Calculations on HfCl4 adsorbed on a full inhibitor layer of (dimethylamino)trimethylsilane (bound by SiMe3(NMe2) + H* → SiC3H9* + C2H7N; 2.8 per nm²) on a-SiO₂ slab with 4.1 surface OH per nm² (1.45 nm² periodic slab model) with ωB97M-V//r2SCAN+rVV10 (remark: not checked against measurements; one patch of a glass that a learned potential made; the slab has a lower form) yield a ΔE_ads for the molecularly adsorbed state (negative = stable) of -0.62 eV. Calculations on tetrakis(ethylmethylamido)hafnium adsorbed on a full inhibitor layer of (dimethylamino)trimethylsilane (bound by SiMe3(NMe2) + H* → SiC3H9* + C2H7N; 2.5 per nm²) on a-HfO₂ slab with 6.7 surface OH per nm² (1.19 nm² periodic slab model) with HSE06-D3(BJ)//r2SCAN+rVV10 (remark: not checked against measurements; one patch of a glass that a learned potential made) yield a ΔE_ads for the molecularly adsorbed state (negative = stable) of -1.08 eV. With rev-vdW-DF2//r2SCAN+rVV10, we obtain for butyltrihydroxysilane adsorbed on clean Mo(110) (1.12 nm² periodic slab model) (remark: this method missed its lab check on desorption) a ΔE_ads for the molecularly adsorbed state (negative = stable) of -1.74 eV. With r2SCAN+rVV10, we obtain for MoO2Cl2 adsorbed on a full inhibitor layer of bis(dimethylamino)dimethylsilane (bound by SiMe2(NMe2)2 + H* → SiC4H12N* + C2H7N; 3.1 per nm²) on a-Ta₂O₅ slab with 4.7 surface OH per nm² (1.27 nm² periodic slab model) (remark: not checked against measurements; one patch of a glass that a learned potential made; the slab has a lower form) a ΔE_ads for the molecularly adsorbed state (negative = stable) of -0.93 eV. Calculations on tetrakis(dimethylamido)hafnium adsorbed on a full inhibitor layer of iodoethane (bound by EtI → C2H4* + I* + ½ H2; 2.7 per nm²) on clean W(110) (1.48 nm² periodic slab model) with r2SCAN+rVV10 (remark: not checked against measurements) yield a ΔE_ads for the molecularly adsorbed state (negative = stable) of -0.82 eV. Calculations on bis(tert-butylimido)bis(dimethylamido)molybdenum adsorbed on a full inhibitor layer of butylphosphonic acid (bound by BuPO3H2 → PC4H10O3* + ½ H2; 5.6 per nm²) on clean (100) surface of TiN (1.78 nm² periodic slab model) with optB88-vdW//r2SCAN+rVV10 (remark: not checked against measurements; its electronic state is in doubt) yield a ΔE_ads for the molecularly adsorbed state (negative = stable) of -0.82 eV. With r2SCAN+rVV10, we obtain for bis(cyclopentadienyl)dihydridomolybdenum adsorbed on a full inhibitor layer of bis(dimethylamino)dimethylsilane (bound by SiMe2(NMe2)2 + H* → SiC4H12N* + C2H7N; 1.8 per nm²), less one molecule per cell, on a-Al₂O₃ slab with 7.2 surface OH per nm² (1.11 nm² periodic slab model) (remark: not checked against measurements; one patch of a glass that a learned potential made; the slab has a lower form) a ΔE_ads for the molecularly adsorbed state (negative = stable) of -1.11 eV. With rev-vdW-DF2//r2SCAN+rVV10, we obtain for (cyclopentadienyl)trimethoxohafnium adsorbed on a full inhibitor layer of acetic acid (bound by AcOH + NH2* → C2H3O2* + NH3; 4.3 per nm²) on a-Si₃N₄ with 4.3 NH₂/nm² and 4.3 NH/nm² (1.16 nm² periodic slab model) (remark: not checked against measurements; one patch of a glass that a learned potential made; the slab has a lower form) a ΔE_ads for the molecularly adsorbed state (negative = stable) of -0.60 eV. Calculations on tricarbonyl(trimethylenemethane)ruthenium adsorbed on Si0.5Ge0.5(100)-(2×1), with one H on each dimer atom (1.22 nm² cell) with optB88-vdW//r2SCAN+rVV10 (remark: not checked against measurements; one random arrangement of the alloy) yield a ΔE_ads for the molecularly adsorbed state (negative = stable) of -0.55 eV. Calculations on MoCl5 adsorbed on a full inhibitor layer of aniline (bound by aniline + OH* → C6H6N* + H2O; 2.7 per nm²) on amorphous TiO2 with 4.1 OH per nm² (1.46 nm² cell) with r2SCAN+rVV10 (remark: not checked against measurements; includes a rearrangement of the surface; its electronic state is in doubt; one patch of a glass that a learned potential made) yield a ΔE_ads for the molecularly adsorbed state (negative = stable) of -1.61 eV. With rev-vdW-DF2//r2SCAN+rVV10, we obtain for methoxo(methyl)bis(methylcyclopentadienyl)hafnium adsorbed on a full inhibitor layer of pyridine (bound by pyridine → C5H4N* + ½ H2; 4.7 per nm²), less one molecule per cell, on bare Cu(111) (1.48 nm² cell) (remark: not checked against measurements) a ΔE_ads for the molecularly adsorbed state (negative = stable) of -0.83 eV. With r2SCAN+rVV10, we obtain for (cyclopentadienyl)tris(dimethylamido)hafnium adsorbed on a full inhibitor layer of 1,3-dimethylimidazol-2-ylidene (bound by IMe → C5H7N2* + ½ H2; 3.8 per nm²) on bare Ru(0001) (1.57 nm² cell) (remark: not checked against measurements) a ΔE_ads for the molecularly adsorbed state (negative = stable) of -0.70 eV. Calculations on dicarbonyl(cyclopentadienyl)(ethyl)ruthenium adsorbed on Si(100)-(2×1):H with one H per dimer atom (1.18 nm² periodic slab model) with ωB97M-V//r2SCAN+rVV10 (remark: not checked against measurements) yield a ΔE_ads for the molecularly adsorbed state (negative = stable) of -0.62 eV.